| compound | symmetry | method | result |
|---|---|---|---|
| intermetallic AuAg4Zn4 | I4/mmm | r2SCAN+D3(BJ)-ATM+SOC | density of states within about 0.2 eV of the Fermi level 0.271 states/eV per atom |
| MoNi3 | P63/mmc | HSE06 hybrid DFT | density of states within about 0.2 eV of the Fermi level 0.626 states/eV per atom; shear modulus (Hill average) 95.78 GPa; Young's modulus (Hill average) 254.7 GPa; energy relative to the Pmmn structure 80.03 meV/atom; Poisson's ratio (Hill average) 0.329; longitudinal speed of sound in a polycrystal 6.186 km/s |
| hafnium palladium arsenide Hf2PdAs4 | P-4m2 | HSE06 hybrid DFT | density of states within about 0.2 eV of the Fermi level 0.256 states/eV per atom |
| intermetallic Rh2Mg2Sn | P-3m1 | r2SCAN meta-GGA | density of states within about 0.2 eV of the Fermi level 0.421 states/eV per atom; shear modulus (Hill average) 45.59 GPa; Young's modulus (Hill average) 119.6 GPa; elastic constant C11 189.7 GPa; elastic constant C12 95.69 GPa; elastic constant C13 57.92 GPa |